Computed values

- ZnO, substitutional P impurity at the O site (P_{O}), total magnetic moment 0 μB for q = +1 and 1 μB for q = 0: r2SCAN + one-dimensional multiphonon theory with HSE06 coupling (remark: one charge is never the lowest (negative U); the spin is unsure; a lower electronic state was found; one vibration describes it poorly; other routes probably dominate; such values missed their lab check badly, and real capture can be far faster) direct multiphonon-emission cross section for conduction-band electron capture at 300 K, q = +1 2.9e-22 cm²
- Ru(0001), with a quarter layer of O in hcp hollows (2×2), N atom (bonded to 2 C and Zr; one of 2 alike) of intact adsorbed ZrCp(NMe2)3, coverage 0.99 per nm²: r2SCAN ΔSCF on r2SCAN+rVV10 geometries (remark: not checked against measurements; the hole is probably overscreened in this small cell) core-level N 1s binding-energy shift (relative to N bonded to 2 C and Zr in gaseous ZrCp(NMe2)3, a mean over 3 such atoms, after adding the adsorbate-free surface's work function) 0.05 eV, final-state (screening) part of the N 1s shift (relative to N bonded to 2 C and Zr in gaseous ZrCp(NMe2)3, a mean over 3 such atoms, after adding the adsorbate-free surface's work function) -1.48 eV